First-principles data

CdPb2AgO6 (Cmmm) by r²SCAN -> formation energy per atom -0.86 eV per atom
AgAcH3 (Pm-3m) by r²SCAN -> formation energy per atom -0.17 eV per atom
GaInZnO4 (P2/m) by HSE -> formation energy per atom -1.74 eV per atom
Th2O2NF (R3m) by HSE -> formation energy per atom -3.48 eV per atom
Pt2KB2 (I4/mmm) by GGA-PBEsol -> formation energy per atom -0.03 eV per atom
ZnAc2O4 (Cmce) by r²SCAN -> formation energy per atom -3.02 eV per atom
rhombohedral BiI3 (R-3) by r2SCAN+rVV10 -> formation energy per atom -0.51 eV per atom; vs experiment: formation enthalpy -36 kcal/mol (AsI3 type, 298 K)
GaMg3Sr (P4/nmm) by GGA-PBEsol -> formation energy per atom -0.20 eV per atom